Calculated properties

Task: estimate the SevenNet-l3i5 (machine-learned potential) result for Al5 Ni2 [P6_3/mmc].
Answer: softest optical mode frequency at q = 0 (negative if unstable) 79.82 cm-1

Task: estimate the SevenNet-l3i5 (machine-learned potential) result for Ba1 Ca1 O6 Sn2 [P4/mmm].
Answer: softest optical mode frequency at q = 0 (negative if unstable) -127.4 cm-1

Task: estimate the LDA result for As2 Ni1 [C2/c].
Answer: softest optical mode frequency at q = 0 (negative if unstable) 28.68 cm-1

Q: What does PET-OMAD-S+D3(BJ) (machine-learned potential) give for Ga2 S1 Se1 [R3m]?
A: The softest optical mode frequency at q = 0 (negative if unstable) is 56.30 cm-1.

Q: What does SevenNet-0 (machine-learned potential) give for Mo1 Nb2 V2 W1 [C2/m]?
A: The softest optical mode frequency at q = 0 (negative if unstable) is 63.41 cm-1.

Task: estimate the rev-vdW-DF2 result for CdCl2-type NiCl2 [R-3m].
Answer: softest optical mode frequency at q = 0 (negative if unstable) 167.8 cm-1

Q: What does PET-OMat-S (machine-learned potential) give for wurtzite InN [P63mc] (+1.5% uniaxial strain along [1-100])?
A: The softest optical mode frequency at q = 0 (negative if unstable) is 88.01 cm-1.

Task: estimate the EAM (force field) result for Ni6 Ta1 W1 [P-6m2].
Answer: softest optical mode frequency at q = 0 (negative if unstable) 46.44 cm-1

Task: estimate the PET-OMat-S (machine-learned potential) result for Zr3CN2 [Immm].
Answer: softest optical mode frequency at q = 0 (negative if unstable) 174.5 cm-1

Q: What does PET-MAD-S 1.6 (machine-learned potential) give for Bi1 Br6 Cs2 Cu1 [P4/mmm]?
A: The softest optical mode frequency at q = 0 (negative if unstable) is -90.57 cm-1.

Q: What does TPSS give for beta-LiAl [Fd-3m] (+3% uniaxial strain along [001]) (remark: doubtful: the pseudopotential, basis or grid may have caused an error)?
A: The softest optical mode frequency at q = 0 (negative if unstable) is -263.6 cm-1.

Task: estimate the PBEsol result for MgSiO3 ilmenite.
Answer: softest optical mode frequency at q = 0 (negative if unstable) 282.5 cm-1